optB88-vdW predicts that a sheet of MoSSe [R3m] (1 layer) (remark: doubtful) has an E_vac − E_VBM of 6.20 eV.
r2SCAN gives the tetragonal potassium lithium chromium oxide KLiCrO4(100) surface [I-4, no. 82] (13.8-Å-thick slab) an E_vac − E_VBM of 6.87 eV.
rSCAN gives the orthorhombic ordered Ga0.4Al0.6P0.8As0.2(010) surface [Imm2, no. 44] (3.9-Å-thick slab) an E_vac − E_VBM of 6.02 eV.
TASK predicts that the perovskite YbCoO3(100) surface (10.8-Å-thick slab) (remark: 4f levels left out) has an E_vac − E_VBM of 4.93 eV.